DFT results

## AsAl<sub>3</sub>N<sub>2</sub>P<sub>2</sub> [P3m1], using the InAl<sub>3</sub>N<sub>2</sub>P<sub>2</sub> cell parameters
PBEsol results
theoretical band gap: 0.00 eV